{"formula": "the reaction Rh(C2H4)2(acac)(g) + 47/6 O3(g) → Rh(s) + 9 CO2(g) + 15/2 H2O(g)", "case": "acac: acetylacetonate", "xc": "RPBE//rev-vdW-DF2", "remark": "this method missed its lab check, putting depositions too far uphill", "electronic reaction energy [eV]": -60.17, "reaction free energy with each gas at 1 bar (200 °C) [eV]": -64.92, "reaction free energy with each gas at 1 bar (300 °C) [eV]": -65.96, "reaction free energy with each gas at 1 bar (400 °C) [eV]": -66.99}
{"formula": "reaction TaF5(g) + 13/4 SiH2Cl2(g) → TaSi2(s) + 5/4 SiF4(g) + 13/2 HCl(g)", "xc": "r2SCAN+rVV10//rev-vdW-DF2", "remark": "this method missed its lab check, putting depositions too far uphill", "electronic reaction energy [eV]": 2.30, "reaction free energy with each gas at 1 bar (200 °C) [eV]": 0.44, "reaction free energy with each gas at 1 bar (300 °C) [eV]": 0.08, "reaction free energy with each gas at 1 bar (400 °C) [eV]": -0.30}
{"formula": "the reaction HfCpCl3(g) + 2 SiH3Cl(g) → HfSi(s) + 1/2 CpH(g) + SiCl2(g) + 5/4 C2H4(g) + 3 HCl(g)", "xc": "RPBE//rev-vdW-DF2", "remark": "this method missed its lab check, putting depositions too far uphill", "electronic reaction energy [eV]": 4.74, "reaction free energy with each gas at 1 bar (200 °C) [eV]": 2.99, "reaction free energy with each gas at 1 bar (300 °C) [eV]": 2.61, "reaction free energy with each gas at 1 bar (400 °C) [eV]": 2.25}
{"formula": "the reaction Pt(CH3)3Cp(g) + 2 CH3CH2OH(g) → Pt(s) + CpH(g) + 2 CH3CHO(g) + 3 CH4(g)", "xc": "optB88-vdW//rev-vdW-DF2", "remark": "this method missed its lab check, putting depositions too far uphill", "electronic reaction energy [eV]": -1.65, "reaction free energy with each gas at 1 bar (200 °C) [eV]": -3.85, "reaction free energy with each gas at 1 bar (300 °C) [eV]": -4.24, "reaction free energy with each gas at 1 bar (400 °C) [eV]": -4.62}
{"formula": "net reaction WCl6 (gas) + 2 (CH3)2NNH2 (gas) ⟶ W (solid) + 2 CH3NCH2 (gas) + N2 (gas) + 6 HCl (gas)", "xc": "RPBE//rev-vdW-DF2", "remark": "this method missed its lab check, putting depositions too far uphill", "electronic reaction energy [eV]": 1.17, "reaction free energy with each gas at 1 bar (200 °C) [eV]": -3.87, "reaction free energy with each gas at 1 bar (300 °C) [eV]": -4.75, "reaction free energy with each gas at 1 bar (400 °C) [eV]": -5.63}
{"formula": "reaction Cu(P(CH3)3)Cp(g) + 1/2 HCOOH(g) → Cu(s) + CpH(g) + P(CH3)3(g) + 1/2 CO2(g)", "xc": "RPBE//rev-vdW-DF2", "remark": "this method missed its lab check, putting depositions too far uphill", "electronic reaction energy [eV]": -0.43, "reaction free energy with each gas at 1 bar (200 °C) [eV]": -1.09, "reaction free energy with each gas at 1 bar (300 °C) [eV]": -1.21, "reaction free energy with each gas at 1 bar (400 °C) [eV]": -1.32}
{"formula": "reaction MoOCl4(g) + 4/7 (CH3)2NNH2(g) → Mo(s) + 4/7 HCN(g) + 4/7 CO(g) + 2/7 N2(g) + 3/14 O2(g) + 4 HCl(g)", "xc": "rev-vdW-DF2", "remark": "this method missed its lab check, putting depositions too far uphill", "electronic reaction energy [eV]": 3.79, "reaction free energy with each gas at 1 bar (200 °C) [eV]": 0.55, "reaction free energy with each gas at 1 bar (300 °C) [eV]": -0.02, "reaction free energy with each gas at 1 bar (400 °C) [eV]": -0.59}
{"formula": "reaction TiCpCl3(g) + 2 (CH3)3CNH2(g) → TiN(s) + CpH(g) + CH3C(CH2)CH3(g) + CH3C(CH3)NH(g) + CH3(g) + 3 HCl(g)", "xc": "RPBE//rev-vdW-DF2", "remark": "this method missed its lab check, putting depositions too far uphill", "electronic reaction energy [eV]": 5.05, "reaction free energy with each gas at 1 bar (200 °C) [eV]": 1.53, "reaction free energy with each gas at 1 bar (300 °C) [eV]": 0.93, "reaction free energy with each gas at 1 bar (400 °C) [eV]": 0.34}